| Formula | Symmetry | System | Method | Remark | Electron affinity [eV] | measured |
|---|---|---|---|---|---|---|
| Cs2SnBrI3 | Immm | (100) facet, 5.8 Å film | DFT (r2SCAN) | - | 2.80 | - |
| tritin tetroxide | P2_1/c | two-dimensional crystal, 1 layer | rev-vdW-DF2 | - | 2.75 | - |
| AcAt3 | P6_3/m | (0001) facet, 4.9 Å film | sX-LDA | - | 3.46 | - |
| Ba2CdAsBi | Cmc2_1 | (100) facet, 7.1 Å film | hybrid DFT (HSE06) | - | 3.08 | - |
| thallium bromide | Cmcm | two-dimensional crystal, 1 layer | r2SCAN+rVV10 | - | 2.05 | - |
| germanium telluride | - | selenium dopant on a tellurium site in a sheet, 25% Se | HISS+SOC | doubtful: differences from other cells or methods may come from unequal k-meshes, smearings or other settings | 3.47 | - |
| ordered Sc0.2In0.8N | Cm | (010) facet, 5.3 Å film | DFT-PBEsol | - | 4.18 | - |
| lead dioxide | C2/m | (110) facet, 8.8 Å film | DFT-PBEsol | - | 6.49 | - |
| indium phosphide | P4_2/mnm | (100) facet, 7.2 Å film | DFT (r2SCAN) | - | 3.91 | InP (F-43m): electron affinity 4.3 eV ((100) face, cleaned and annealed surface, UV photoemission) |
| LaCN2F | P21/m | (110) surface, 6.3 Å film | DFT-PBEsol | doubtful: the cells may differ in a second way, such as a distortion that only some of them made, so their differences needn't come from the stated change | 2.08 | - |
| CsCuSe | Cmcm | (100) facet, 8.2 Å film | mBEEF | - | 2.44 | - |
| α-HGaO2 | Pnma | (010) facet, 7.4 Å film | HSE12 | - | 3.16 | - |
| Mg2Si | Fm-3m | (111) surface, 3.7 Å film | DFT-PBEsol | - | 2.82 | - |
| boron oxide-II | - | (010) facet, 9.2 Å film | HISS | - | 0.53 | - |
| La2YIn3Te6 | C2/m | (010) surface, 20.0 Å film | r2SCAN+SOC | - | 3.06 | - |
| HfO2 | Pmn21 | (010) surface, 10.2 Å film | DFT (r2SCAN) | - | 3.92 | HfO2 (phase not stated): electron affinity 2.7 eV |
| sodium hexachloropalladate(IV) | R-3 | two-dimensional crystal, 2 layers | DFT-PBEsol | - | 5.91 | - |
| Y2ScAlN4 | C2/m | (010) facet, 8.1 Å film | HSEsol | - | 2.02 | - |
| Ag2SiTe3 | P2_1/c | (010) facet, 10.9 Å film | optB88-vdW | - | 4.20 | - |
| InGa2Al2N5 | I4mm | (110) facet, 4.3 Å film | DFT-PBEsol | - | 3.76 | - |
| ordered Mg0.5Cd0.5S | - | (010)-cut slab, about 13 Å thick, with Sn for the outermost Mg | hybrid DFT (HSE06) | - | 2.94 | - |
| In3Ga2P3Sb2 | Cm | (010) surface, 6.3 Å film | hybrid DFT (HSE06) | - | 4.46 | - |
| TiSnPtS6 | R3 | two-dimensional crystal, 3 layers | mTASK | doubtful: the cells may differ in a second way, such as a distortion that only some of them made, so their differences needn't come from the stated change | 5.09 | - |
| CsAuF6 | R-3 | (11-20) surface, 4.0 Å film | r2SCAN+SOC | - | 6.07 | - |